formula  symmetry  theory  maximum ρλ over the transport axes [×10⁻¹⁶ Ω m²]
Ta4RuC2  Cmcm  DFT (r2SCAN)  21.3
La2PtCuAu  P21/m, No. 11  DFT (r2SCAN)  30.8
LaPd4In2Al  R-3m, No. 166  DFT (r2SCAN)  26.2
Ba2Sn3Bi4  P-1, No. 2  r2SCAN+rVV10  40.1